DFT results

crystal	symmetry	system	method	remark	result
vacant O site near the interface of the Hf0.5Zr0.5O2/SiO2 stack on the (001) face of Si	-	0.8 Å into the amorphous SiO2 from interface 3, the second interface of SiO2 with Hf0.5Zr0.5O2, at a site bonded to 1 Hf + 1 Si + 1 Zr, Fermi level at the VBM of Si, against O2 molecules	HISS	one site in one model; the defect moves or rebonds away from this site; not converged with the cell's size; not checked against measurements	ΔE_f, charge state 0 5.60 eV
C dangling bond back-bonded to three Si atoms near the interface of SiO2 on the polar (0001) and (000-1) faces of 4H-SiC	-	0.8 Å into the 4H-SiC from interface 2, the C face, (000-1), of 4H-SiC against SiO2, total charge 0, reaction: C• + H2 → C-H + H	HSE06 hybrid DFT	one path at one site in one model; this method missed its lab check	forward energy barrier 0.65 eV; activation energy for the reverse reaction, E_a,r 0.55 eV; ΔE = E_final − E_initial 0.10 eV
[Hf(CHO2)(OH)3(H2O)2] in aqueous solution	-	distorted octahedral, singlet, ligand bound by 1 carboxyl O; ligand, in any protonation state: formate	B3LYP-D4/C-PCM with no outer waters	-	highest harmonic vibrational frequency 3844 1/cm
monoclinic Hf0.5Zr0.5O2, space group P21/c, with Si substituted on 6.25% of the cation sublattice	-	epitaxial constraint: polar phase (111), biaxial strain +2%, orientation of lowest energy for this phase, 1 SQS, Hf15Zr15Si2O64	r2SCAN+rVV10	-	crystallographic density 7.921 g cm⁻³; effective polar phonon frequency ω_eff 344 1/cm
an adlayer of CHC on Mo/N-terminated β-Mo2N(001)	-	1.08 nm² cell	r2SCAN+rVV10//rev-vdW-DF2	not checked against measurements; the surface itself rearranges; a forced packing, past saturation	ΔE_f per adsorbate at 13.0 nm^-2 vs. CH4(g) and H2(g), mean 4.11 eV
TiSi2	Fddd, No. 70	vacancy-mediated nickel diffusion, substituting for Si, as a complex with a vacant Si site, axes ordered a < b < c	r2SCAN meta-GGA	not checked against measurements; activation energies built on it missed their lab check	activation energy for migration in the [1-10] direction 0.86 eV; upper limit on the migration energy for diffusion in all three dimensions 0.93 eV; peak energy of the highest impurity–vacancy exchange step, measured from the most strongly bound impurity–vacancy pair 0.68 eV
Pca2₁ Hf0.5Zr0.5O2 with 18.8% Sb on cation sites, compensated by vacancies on 4.69% of O sites	-	stress-free, Hf13Zr13Sb6O61 SQS supercell, one configuration	HSE06 on r2SCAN+rVV10 geometries	not checked against measurements	calculated E_g (counting any defect levels) 3.44 eV
gas-phase dissociative ionization e⁻ + Mo(NtBu)2F2 → Mo(NtBu)F2 + NtBu⁺ (rearranged) + 2 e⁻	-	-	PBE0-D3(BJ)//ωB97X-D3(BJ)	not checked against measurements; the double hybrid and the other functionals disagree	thermochemical threshold E_th(0 K) 10.35 eV
the reaction Ru(Me-amd)2(CO)* → Ru(Me-amd)2* + CO* on Ru(0001)	-	Me-amd: N,N'-dimethylacetamidinate	harmonic transition-state theory on r2SCAN+rVV10//rev-vdW-DF2	the same calculation in rev-vdW-DF2 missed its lab check on barriers; an earlier saddle may be higher	log10(k_f/s⁻¹) at 200 °C 10.0; log10(k_f/s⁻¹) at 300 °C 10.8; log10(k_f/s⁻¹) at 400 °C 11.4; log10 k_b (s⁻¹ per site, unit coverages) at 300 °C 8.7
gas-phase reaction Hf(CH3O)(MeCp)2(CH3) + cyclo[NHSiH2NHSiH2] → Hf(NHSiH2NHSiH2OCH3)(MeCp)2(CH3)	-	second reactant: a molecular model of a silazane ring of two Si; surface modeled: silicon nitride	ωB97M-V//ωB97X-D3(BJ)	not checked against measurements; a structure keeps a stray imaginary mode	ΔH_TS (298 K, singlet, step 1 of 2, vs. separated reactants) -13.7 kJ mol⁻¹
protolysis reaction MoCl4(g) + HN(CH3)2(g) → Mo(N(CH3)2)Cl3(g) + HCl(g)	-	-	transition-state theory with Eckart tunneling on PW6B95-D3(BJ)//ωB97X-D3(BJ)	the same calculation in ωB97M-V missed its lab check on rates	base-10 logarithm of the limiting high-pressure rate constant k_∞ in cm³ molecule⁻¹ s⁻¹ at 100 °C -19.2; base-10 logarithm of the limiting high-pressure rate constant k_∞ in cm³ molecule⁻¹ s⁻¹ at 200 °C -18.1; base-10 logarithm of the limiting high-pressure rate constant k_∞ in cm³ molecule⁻¹ s⁻¹ at 300 °C -17.3; base-10 logarithm of the limiting high-pressure rate constant k_∞ in cm³ molecule⁻¹ s⁻¹ at 400 °C -16.7
Re on Hf's site beside a vacancy of S in free-standing monolayer 1T-HfS2	-	-	r2SCAN+rVV10	not checked against measurements	binding energy of the complex (energy cost of separating the pair) for neutral defects 0.84 eV
oxygen-transfer redox reaction OsO4(g) + CO(g) → OsO3(g) + CO2(g)	-	-	transition-state theory with Eckart tunneling on r2SCAN-D4//ωB97X-D3(BJ)	the same calculation in ωB97M-V missed its lab check on rates; spin-contaminated	base-10 logarithm of the limiting high-pressure rate constant k_∞ in cm³ molecule⁻¹ s⁻¹ at 100 °C -29.4; base-10 logarithm of the limiting high-pressure rate constant k_∞ in cm³ molecule⁻¹ s⁻¹ at 200 °C -25.8; base-10 logarithm of the limiting high-pressure rate constant k_∞ in cm³ molecule⁻¹ s⁻¹ at 300 °C -23.4; base-10 logarithm of the limiting high-pressure rate constant k_∞ in cm³ molecule⁻¹ s⁻¹ at 400 °C -21.7
gas-phase reaction Hf(N(CH3)2)3Cp + C6H5OH → Hf(OC6H5)(N(CH3)2)3 + CpH	-	second reactant: a molecular model of a phenolic hydroxyl; surface modeled: an oxidised carbon mask, or a resist	ωB97M-V//ωB97X-D3(BJ)	-	Eckart transmission coefficient for the highest-energy transition state at 100 °C 2.2; Eckart transmission coefficient for the highest-energy transition state at 200 °C 1.6; Eckart transmission coefficient for the highest-energy transition state at 300 °C 1.4; Eckart transmission coefficient for the highest-energy transition state at 400 °C 1.3
ReS + S⁺ dissociation channel of isolated ReS2⁺	-	-	ωB97M-V//ωB97X-D3(BJ)	not checked against measurements; a ground state's spin is unsure	dissociation energy (T = 0 K) 6.90 eV
noncentrosymmetric orthorhombic Pca2₁ polymorph of ZrO2	-	(111)-oriented film under +2% epitaxial (biaxial) strain, coherent polarization switching through the tetragonal phase	DFT-LDA	the same calculation in r2SCAN+rVV10 missed its lab check; real films switch at far lower fields	intrinsic coercive field for forward switching, from the steepest slope of the energy path 8.5 MV/cm; intrinsic switching field from the maximum slope of the energy path, backward 8.4 MV/cm
amorphous In-Ga-Zn oxide (In:Ga:Zn = 2:2:1)	-	O atom (bonded to 2 Ga and 1 Zn at 1.83 to 1.94 Å), defect-free, quenched sample 8	HSE06 on r2SCAN geometries	such values missed their lab check; a learned potential made the glass	oxygen-17 quadrupolar coupling C_Q 6.05 MHz
gaseous HfCl3(OPh)	-	name: trichloro(phenoxo)hafnium	binary-encounter-Bethe (BEB) theory on Hartree-Fock orbitals with an ωB97M-V threshold	not checked against measurements; Hartree-Fock's electronic state may differ from DFT's	electron-impact total ionization cross section (TICS) at 10 eV 0.247 Å²; electron-impact total ionization cross section (TICS) at 12 eV 0.918 Å²; electron-impact total ionization cross section (TICS) at 15 eV 2.98 Å²; electron-impact total ionization cross section (TICS) at 20 eV 8.54 Å²; electron-impact total ionization cross section (TICS) at 30 eV 16.6 Å²; electron-impact total ionization cross section (TICS) at 50 eV 23.5 Å²
dissociative electron attachment to gas-phase SiHFBr2 yielding SiHBr2⁻ + F	-	-	CCSD(T)//ωB97X-D3(BJ)	not checked against measurements	thermochemical threshold E_th(0 K) 3.97 eV
gas-phase dissociative ionization e⁻ + ZnMe(hmds) → ZnMe + hmds⁺ (rearranged) + 2 e⁻	-	hmds: bis(trimethylsilyl)amido	PBE0-D3(BJ)//ωB97X-D3(BJ)	not checked against measurements	thermochemical threshold E_th(0 K) 9.53 eV
Ag2K	P6_3/mmc, No. 194	r2SCAN lattice parameters and atomic positions	LAK + Boltzmann transport with a constant relaxation time	the same calculation in r2SCAN missed its lab check on Hall coefficients for a constant mean free path	ordinary Hall coefficient R_0 at 295 K in a weak field parallel to a (negative for electron-like carriers) -1.66 ×10⁻¹⁰ m³/C; ordinary Hall coefficient R_0 in the low-field limit (T = 295 K, H ∥ c, negative for electrons) -2.54 ×10⁻¹⁰ m³/C; ordinary R_H at 295 K (low-field limit, directional average, negative if electron-like) -1.96 ×10⁻¹⁰ m³/C
substitutional Ta at a site 1.8 Å below the Cu(100) surface	-	-	rev-vdW-DF2	this method missed its lab check on pure metals	formation energy of substitutional Ta on the Cu site (referenced to the elemental solids) 1.01 eV; solute segregation energy (zero at the corresponding site 5.4 Å deep, negative where this site is more stable) -0.07 eV
gallium–ruthenium neutral-atom pair in isolation	-	state: lowest found, energy reference: free atoms	scalar-relativistic LDA	not checked against measurements	interaction potential at an internuclear distance of 2.2 Å -3.534 eV
LuAl2	Fd-3m, No. 227	exchange of a host Lu atom with a neighboring Lu vacancy, d = 3.34 Å, Δ(x, y, z) = (0.25, 0.25, 0.25) in fractional coordinates	r2SCAN meta-GGA	not checked against measurements	forward hop barrier 0.92 eV
a-InGaZnO (In:Ga:Zn = 3:1:2)	-	O atom (bonded to 2 In and 1 Ga; 3.57 Å from the defect) at interstitial H (charge -1; as H on metal; nearest metals In at 1.7 Å, In at 3.1 Å, In at 3.3 Å, Ga at 3.6 Å and Zn at 3.7 Å)	r2SCAN meta-GGA	such values missed their lab check; a learned potential made the glass; usually not the lowest form at this charge	oxygen-17 quadrupolar coupling C_Q 6.11 MHz; quadrupole asymmetry parameter η 0.19
InGaZnO4 with an amorphous structure	-	O atom (bonded to 1 Ga and 2 Zn; 3.22 Å from the defect) at an O vacancy (charge +2; the missing O was bonded to 2 In and 1 Zn; nearest metals Zn at 2.0 Å, In at 2.1 Å, In at 2.3 Å, Zn at 2.7 Å and Zn at 3.1 Å)	HSE06 on r2SCAN geometries	such values missed their lab check; a learned potential made the glass	oxygen-17 quadrupolar coupling C_Q 5.14 MHz
otherwise clean Si(001)-2×1, strained by −3.0% in its plane	-	reaction SiH2Cl* → SiHCl* + H* (decomposition of an adsorbed fragment; the group's H moves to a surface Si atom that is two bonds from its site, and its Si atom bonds to a surface Si atom that is two bonds from its site) at the two atoms of one dimer (Si-SiH2Cl and Si-Cl), 2.22 nm² cell	HSE06-D3(BJ)//r2SCAN+rVV10	not checked against measurements	reaction energy to the product, at the best site found -0.84 eV
a-InGaZnO (In:Ga:Zn = 1:4:1)	-	Ga atom (neighbours O at 1.81, 1.84 and 1.95 Å; nearest metal Zn at 2.95 Å; 1.67 Å from the defect) with the most spin in its sphere at an O vacancy (charge +1; the missing O was bonded to 1 In, 2 Ga and 1 Zn; nearest metals Ga at 1.7 Å, Zn at 2.0 Å, Ga at 2.3 Å, In at 2.4 Å and Ga at 3.5 Å)	HSE06 on r2SCAN geometries	not checked against measurements; a learned potential made the glass; this method's Ga and In couplings were 30 to 70% too small in two measured radicals; the isotropic part lacks core polarization; this form is never the stable one in HSE06	A_iso(⁶⁹Ga) 1767 MHz; smallest-magnitude ⁶⁹Ga A-tensor principal value 1693 MHz; principal value of A(⁶⁹Ga) with the second-largest magnitude 1694 MHz; principal value of A(⁶⁹Ga) with the largest magnitude 1914 MHz
interstitial O atom in the vicinity of the a-SiO2/a-InGaZnO4 interface	-	depth of 1.6 Å in amorphous SiO2 from interface 2, 2 O neighbor(s) in charge state +2, 2 Si neighbor(s) in charge state -2	HSE06 hybrid DFT	one site in one model; its depth differs with its charge; this method missed its lab check	isotropic 17O hyperfine parameter at the most spin-polarized atom in charge state +1 -48.9 MHz
ZnO	-	oxygen divacancy (v(O)–v(O)), charge +1, spin 1/2, about C1 symmetry, nucleus: Zn with 3 O at 1.93 to 1.94 Å, 3.35 Å from the atom with the most spin	r2SCAN on HSE06 geometries	this charge is never the stable one; the isotropic part lacks core polarization	isotropic part of the zinc-67 hyperfine coupling 70.2 MHz; axial hyperfine parameter b(⁶⁷Zn) (where A∥ = a + 2b) 5.37 MHz
bare W(110)	-	reaction [C2H5S]* + Mo(CO)6 → [C2H5S]Mo(CO)5* + CO at a full inhibitor layer of ethanethiol (bound by EtSH → C2H5S* + ½ H2; 6.1 per nm²), 1.48 nm² cell, gas at 10 Pa	transition-state theory on optB88-vdW//r2SCAN+rVV10	not checked against measurements; from a constrained structure, not a true saddle; the final products' energy is unknown; with estimated vibrations	log₁₀ of the net reaction rate per surface site (s⁻¹) at 150 °C, side reactions ignored -52.2; log₁₀ of the net reaction rate per surface site (s⁻¹) at 250 °C, side reactions ignored -42.8; log₁₀ of the net reaction rate per surface site (s⁻¹) at 350 °C, side reactions ignored -36.3
bcc Mo(110) / 3 atomic planes of Ta-terminated rock-salt TaN(111) / fcc Cu(111) junction	-	layers given from bottom to top, coincidence supercell of 10:9:12 surface cells, strain ≤ 3.8%, close-packed directions rotated by 0° then 29° from one crystal to the next	r2SCAN + Landauer transport	this method missed its lab check on sharp joins of pure metals; an idealized interface	specific resistance 2.17 fΩ m²; average reflection probability R for electrons incident from the lower Mo side 71.5 %; R̄ (incident from top Cu) 70.5 %; Landauer conductance per unit area 0.3278 ×10¹⁵ S/m²